With MS1, we obtain for AuSnSb (P213) (+3% biaxial strain in the (001) plane) a DOS near EF (about ±0.4 eV) of 0.429 states/eV per atom.
Calculations on Zr3IrCoNiAl3 (P-62c) with r2SCAN meta-GGA yield a DOS near EF (about ±0.4 eV) of 0.495 states/eV per atom and an energy relative to the P-6 ordering of 4.785 meV per atom.
Calculations on Ta2Re2STe7 (P3m1) (constrained to the V2Re2STe7 lattice) with DFT (PBEsol) yield a DOS near EF (about ±0.4 eV) of 0.756 states/eV per atom, a spin polarization around the Fermi energy of 5.13 % and a maximum atom-resolved spin moment of 0.334 Bohr magnetons.
Calculations on MgCdRh8Zn4Sn2 (I4/mmm) (on the lattice of MgCdRh8Zn4Ge2) with HSE06 hybrid DFT yield a DOS near EF (about ±0.4 eV) of 0.249 states/eV per atom.
With HSE12s, we obtain for Ti2Co2SiGe (Pmc21) (Pmc21 order with 25% unlike pairs) a DOS near EF (about ±0.4 eV) of 0.476 states/eV per atom.
With DFT-LDA, we obtain for Ti6C3S2 (C2/m) (+2% biaxial strain in the (100) plane, other dimensions held) a DOS near EF (about ±0.4 eV) of 0.554 states/eV per atom.
Calculations on Fe3AlSiGe (P4mm) with TASK yield a DOS near EF (about ±0.4 eV) of 0.575 states/eV per atom.
With DFT-LDA, we obtain for Cu4Sn2SeSTe4 (Cm) (constrained to the Cu4Ge2SeSTe4 lattice) a DOS near EF (about ±0.4 eV) of 0.220 states/eV per atom.